Computed values

[r2SCAN] regular Si atom (as a self-trapping site) near the interface of amorphous HfO2 on amorphous SiO2, 2.9 Å into the amorphous SiO2 from interface 1, at a site bonded to 4 O (remark: one site in one model; shallow levels aren't counted): equilibrium charge state over the entire bandgap of amorphous HfO2 = 0.00 e
[r2SCAN] defect complex of an oxygen vacancy and an added fluorine atom near the a-HfO2/a-Al2O3 heterointerface, 1.9 Å into the amorphous Al2O3 from interface 1 (remark: one site in one model; shallow levels aren't counted): equilibrium charge state over the entire bandgap of amorphous HfO2 = 1 e